Calculated properties

| crystal | system | theory | remark | removal energy at the easiest site found, with any ligands taken from the surface [eV] |
|---|---|---|---|---|
| 3/4-ML F-covered AlN(0001) (ML = one F per top Al) after uptake of 6.0 HF per nm² | removal of one surface atom as AlF3(g), lateral cell area of 1.00 nm² | rev-vdW-DF2//r2SCAN+rVV10 | not checked against measurements; a rebuilt layer, which a real surface needn't reach; an upper bound; the polar slab has an unscreened field | 2.57 |
| initially bare 4H-SiC(11-20) after adsorption of 11.2 F per nm² | removal of one surface atom as CF4(g), lateral cell area of 1.07 nm² | rev-vdW-DF2//r2SCAN+rVV10 | not checked against measurements; a rebuilt layer, which a real surface needn't reach; an upper bound | 8.66 |
| Cl/Si(111), coverage 1.3 Cl nm⁻², adsorbed on the clean 2×2 adatom/rest-atom reconstruction | removal of one surface atom as SiCl(g), lateral cell area of 1.53 nm² | HSE06//r2SCAN+rVV10 | not checked against measurements; an upper bound | 5.84 |
| GaN(10-10) terminated by one OH per top Ga and one H per top N, loaded with 1.0 HF/nm² | removal of one surface atom as NH3(g), lateral cell area of 0.99 nm² | rev-vdW-DF2//r2SCAN+rVV10 | not checked against measurements; a rebuilt layer, which a real surface needn't reach; an upper bound | 0.52 |
| 6.5 H atoms nm⁻² on initially bare Si0.5Ge0.5(100) with p(2×2) buckled dimers | removal of one surface atom as SiH4(g), lateral cell area of 1.23 nm² | rev-vdW-DF2//r2SCAN+rVV10 | not checked against measurements; an upper bound; one random arrangement of the alloy | 3.24 |